{"compound": "t-ZrO2:Sr (P42/nmc) with 6.25% Sr on the cation sublattice and 3.12% charge-compensating V_O on the O sublattice", "system": "Zr30Sr2O62 SQS supercell, one configuration, matched to the polar phase's (001) plane at 0% biaxial strain, own lowest-energy orientation", "method": "r²SCAN+rVV10", "remark": "the tetragonal cell is distorted, and is tetragonal only on average", "effective coordination number of strontium": 7.7, "mean bond length around Sr [Å]": 2.481, "effective coordination number of zirconium": 6.5, "mean bond length around Zr [Å]": 2.144, "effective coordination number of oxygen": 3.3, "mean bond length around O [Å]": 2.152}
{"compound": "adatom of scandium on the C15 Al2Sc(111) surface that ends in a plane of aluminum", "system": "unreconstructed, termination with the lowest surface energy", "method": "RPBE + transition-state theory with r²SCAN vibrations", "remark": "the same calculation in r2SCAN missed its lab check on pure metals' adatoms", "lg D_defect (D in cm²/s, 300 °C)": -16.1, "base-10 logarithm of the surface mass-transport coefficient δD in cm³ s⁻¹ at 100 °C, stoichiometric material": -37.8, "base-10 logarithm of the surface mass-transport coefficient δD in cm³ s⁻¹ at 300 °C, stoichiometric material": -27.7, "base-10 logarithm of the surface mass-transport coefficient δD in cm³ s⁻¹ at 400 °C, stoichiometric material": -24.9}
{"compound": "gas-phase dissociative ionization e⁻ + SiCl3(NEtMe) → SiCl3 + NEtMe⁺ (rearranged) + 2 e⁻", "method": "PBE0-D3(BJ)//ωB97X-D3(BJ)", "remark": "not checked against measurements", "thermochemical threshold at 0 K [eV]": 9.20}
{"compound": "step Al(acac)I2_ads → AlI2_ads + acac_ads on the Al/Sc-terminated Al3Sc(111) slab", "system": "acac: acetylacetonate", "method": "RPBE//rev-vdW-DF2", "remark": "this method puts whole depositions too far uphill", "reaction energy with each species adsorbed separately [eV]": -0.01}
{"compound": "AlHI2 adsorbed on the Al/Co-terminated CoAl(110) surface", "method": "rev-vdW-DF2", "remark": "this method missed its lab check on binding energies; an adsorbate has partly split; some starts fell apart, so it may be short-lived", "free energy of adsorption with harmonic vibrational contributions at 200 °C and 10 Pa [eV]": -2.11, "free energy of adsorption with harmonic vibrational contributions at 300 °C and 10 Pa [eV]": -1.84, "free energy of adsorption with harmonic vibrational contributions at 400 °C and 10 Pa [eV]": -1.57}
{"compound": "isolated Mg atom on suspended graphene with a 555-777 reconstructed double vacancy", "method": "RPBE on r²SCAN+rVV10 geometries", "remark": "the same calculation in r2SCAN+rVV10 missed its lab check", "E_sheet + E_free atom − E_sheet+atom at the most stable site [eV]": 0.32, "energy at the penetration transition state, referenced to the free atom [eV]": 5.98, "energy at the most stable site relative to an adatom on the pristine sheet [eV]": -0.37, "ΔETS for passing through the sheet (ref. adatom on pristine sheet) [eV]": 5.93}
{"compound": "indium gallium oxide (amorphous, 1 In per 5 Ga)", "system": "Ga atom (bonded to 5 O; 3.50 Å from the defect) at interstitial H (charge -1; as H on metal; nearest metals Ga at 1.7 Å, Ga at 1.8 Å, Ga at 2.3 Å, Ga at 2.8 Å and In at 3.3 Å)", "method": "r²SCAN", "remark": "not checked against measurements; a learned potential made the glass; usually not the lowest form at this charge; without the cell's charged background, about 0.2 eV higher per unit of positive charge; with the core hole its sign may differ", "initial-state Ga 1s core-level binding energy shift relative to the Ga average in the defect-free film [eV]": -0.07, "initial-state Ga 1s core-level binding energy shift relative to the same atom in the defect-free structure [eV]": -0.12}
{"compound": "second transition state in the aqueous oxidation of the Si-Ge bond of Si(GeH3)(OH)2-GeH3 (a cluster model of SiGe) by H2O2 with H3O⁺", "system": "3 further explicit waters, etchant at 1 mol/L, its parts already together, multistep oxidation; at this point: Ge-O forms, Si-Ge breaks, O-O breaks and H transfer", "method": "B3LYP-D4/C-PCM", "Si(central)–Ge(leaving) bond length [Å]": 2.511, "absolute value of the imaginary frequency [cm^-1]": 390}
{"compound": "amorphous InGaZnO4", "system": "Ga atom (neighbours O at 1.79, 1.86 and 1.93 Å; H at 1.63 Å; nearest metal Ga at 3.28 Å; 1.63 Å from the defect) at an O vacancy holding one H (charge 0; as H on metal; the missing O was bonded to 2 Ga and 1 Zn; nearest metals Zn at 1.8 Å, Ga at 1.9 Å, Ga at 1.9 Å, Zn at 3.2 Å and In at 3.3 Å)", "method": "HSE06 on r²SCAN geometries", "remark": "not checked against measurements; a learned potential made the glass; it may ionize in a larger cell; this method's Ga and In couplings were 30 to 70% too small in two measured radicals; the isotropic part lacks core polarization; this form is never the stable one in HSE06", "⁶⁹Ga isotropic hyperfine coupling constant [MHz]": 81.8, "principal value of A(⁶⁹Ga) with the smallest magnitude [MHz]": 73.7, "intermediate-magnitude principal value of the ⁶⁹Ga hyperfine tensor [MHz]": 75.3, "largest-magnitude principal value of the ⁶⁹Ga hyperfine tensor [MHz]": 96.3}
{"compound": "a-InGaZnO (In:Ga:Zn = 2:1:1)", "system": "O atom (bonded to 3 In and 1 Ga; 3.99 Å from the defect) at interstitial H (charge -1; as a hydroxyl; nearest metals Zn at 2.5 Å, Zn at 2.6 Å, Ga at 2.7 Å, In at 2.8 Å and Ga at 3.0 Å)", "method": "r²SCAN", "remark": "not checked against measurements; a learned potential made the glass; the structure isn't a minimum in HSE06; metals trap two of the electrons, and in HSE06 such forms are almost never as stable as charge +1; includes a lasting rearrangement of the glass; without the cell's charged background, about 0.2 eV higher per unit of positive charge; with the core hole its sign may differ", "initial-state O 1s core-level binding energy shift relative to the O average in the defect-free film [eV]": -0.25, "initial-state O 1s core-level binding energy shift relative to the same atom in the defect-free structure [eV]": 0.18}
{"compound": "S solute at the fcc Ir Σ3 (112)[1-10] STGB", "system": "substitutional at Ir site, 5.52 solute atoms/nm²", "method": "PBEsol + Landauer transport", "remark": "the same calculation in r2SCAN missed its lab check on pure metals' clean boundaries; may not be converged", "ΔγGB (specific resistance change from the clean GB) [fΩ m²]": 0.221, "area-normalized resistance [fΩ m²]": 0.784, "1 − T̄ (T̄ = mean electron transmission probability) [%]": 61.2, "Landauer conductance divided by cross-sectional area [×10¹⁵ S/m²]": 0.7811}
{"compound": "non-crystalline SiO2 with 4.1 surface OH groups per square nanometer", "system": "inhibitor layer of 1-hexene (bound by BuCHCH2 + H* → C6H13*), 1.45 nm² surface unit cell", "method": "r²SCAN+rVV10", "remark": "this method missed its lab check on layers' densities and losses; one patch of a glass that a learned potential made; the slab has a lower form; this layer may not form", "saturation coverage, until sites run out or further molecules gain over 0.6 eV less than the first [molecules per nm²]": 3.4}